orthorhombic CsPbBr₃ / r2SCAN+rVV10 / mean phonon frequency ⟨ω⟩ for Cs atoms 47 cm⁻¹ / mean phonon frequency ⟨ω⟩ for Pb atoms 67 cm⁻¹ / mean phonon frequency ⟨ω⟩ for Br atoms 74 cm⁻¹
Ca4BiPO in I4mm / DFT-r2SCAN / mean phonon frequency ⟨ω⟩ for Ca atoms 176 cm⁻¹ / mean phonon frequency ⟨ω⟩ for Bi atoms 76 cm⁻¹ / mean phonon frequency ⟨ω⟩ for P atoms 192 cm⁻¹ / mean phonon frequency ⟨ω⟩ for O atoms 358 cm⁻¹
kesterite Ag₂ZnGeS₄ / DFT-r2SCAN / mean phonon frequency ⟨ω⟩ for Ag atoms 68 cm⁻¹ / mean phonon frequency ⟨ω⟩ for Zn atoms 142 cm⁻¹ / mean phonon frequency ⟨ω⟩ for Ge atoms 206 cm⁻¹ / mean phonon frequency ⟨ω⟩ for S atoms 259 cm⁻¹
Zr₂TaC₂ in C2/c, No. 15 / DFT-r2SCAN / mean phonon frequency ⟨ω⟩ for Zr atoms 196 cm⁻¹ / mean phonon frequency ⟨ω⟩ for Ta atoms 156 cm⁻¹ / mean phonon frequency ⟨ω⟩ for C atoms 564 cm⁻¹
Mn2P2S7 in C2 / DFT-r2SCAN / mean phonon frequency ⟨ω⟩ for Mn atoms 151 cm⁻¹ / mean phonon frequency ⟨ω⟩ for P atoms 397 cm⁻¹ / mean phonon frequency ⟨ω⟩ for S atoms 245 cm⁻¹
SrGa₂(P₂O₇)₂ in P1̄, No. 2 / DFT-r2SCAN / mean phonon frequency ⟨ω⟩ for Sr atoms 112 cm⁻¹ / mean phonon frequency ⟨ω⟩ for Ga atoms 235 cm⁻¹ / mean phonon frequency ⟨ω⟩ for P atoms 653 cm⁻¹ / mean phonon frequency ⟨ω⟩ for O atoms 536 cm⁻¹
C₅H₆O₆U in P2₁/c, No. 14 / r2SCAN+rVV10 / mean phonon frequency ⟨ω⟩ for U atoms 137 cm⁻¹ / mean phonon frequency ⟨ω⟩ for H atoms 1684 cm⁻¹ / mean phonon frequency ⟨ω⟩ for C atoms 881 cm⁻¹ / mean phonon frequency ⟨ω⟩ for O atoms 465 cm⁻¹
orthorhombic Lu₂W₃O₁₂ / DFT-r2SCAN / mean phonon frequency ⟨ω⟩ for Lu atoms 133 cm⁻¹ / mean phonon frequency ⟨ω⟩ for W atoms 206 cm⁻¹ / mean phonon frequency ⟨ω⟩ for O atoms 443 cm⁻¹
ZnBr₂ in I4₁/acd, No. 142 / r2SCAN+rVV10 / mean phonon frequency ⟨ω⟩ for Zn atoms 149 cm⁻¹ / mean phonon frequency ⟨ω⟩ for Br atoms 113 cm⁻¹
KPb₂I₅ in I4/mcm, No. 140 / r2SCAN+rVV10 / mean phonon frequency ⟨ω⟩ for K atoms 75 cm⁻¹ / mean phonon frequency ⟨ω⟩ for Pb atoms 49 cm⁻¹ / mean phonon frequency ⟨ω⟩ for I atoms 68 cm⁻¹
Cs₂VO(P₂O₇) in Pnma, No. 62 / r2SCAN+U / mean phonon frequency ⟨ω⟩ for Cs atoms 56 cm⁻¹ / mean phonon frequency ⟨ω⟩ for V atoms 361 cm⁻¹ / mean phonon frequency ⟨ω⟩ for P atoms 634 cm⁻¹ / mean phonon frequency ⟨ω⟩ for O atoms 488 cm⁻¹
PbInBr₃ in P2₁/m, No. 11 / r2SCAN+rVV10 / mean phonon frequency ⟨ω⟩ for Pb atoms 61 cm⁻¹ / mean phonon frequency ⟨ω⟩ for In atoms 49 cm⁻¹ / mean phonon frequency ⟨ω⟩ for Br atoms 78 cm⁻¹
CrTiVSe₄ in Cm, No. 8 / DFT-r2SCAN / mean phonon frequency ⟨ω⟩ for Cr atoms 207 cm⁻¹ / mean phonon frequency ⟨ω⟩ for Ti atoms 205 cm⁻¹ / mean phonon frequency ⟨ω⟩ for V atoms 196 cm⁻¹ / mean phonon frequency ⟨ω⟩ for Se atoms 159 cm⁻¹
MgMnSbO₆ in P3̄1c, No. 163 / r2SCAN+U / average phonon frequency 381 cm⁻¹ / θ_D (from mean phonon frequency) 731 K / largest phonon band gap 54 cm⁻¹ / zero-point energy (ZPE) 70.8 meV atom⁻¹ / c_v at 298 K 0.562 J g⁻¹ K⁻¹
NaFeF₃ in Cmcm, No. 63 / r2SCAN+U / mean phonon frequency ⟨ω⟩ for Na atoms 178 cm⁻¹ / mean phonon frequency ⟨ω⟩ for Fe atoms 217 cm⁻¹ / mean phonon frequency ⟨ω⟩ for F atoms 264 cm⁻¹
Li3BN2 in P21/c / DFT-r2SCAN / mean phonon frequency ⟨ω⟩ for Li atoms 395 cm⁻¹ / mean phonon frequency ⟨ω⟩ for B atoms 793 cm⁻¹ / mean phonon frequency ⟨ω⟩ for N atoms 519 cm⁻¹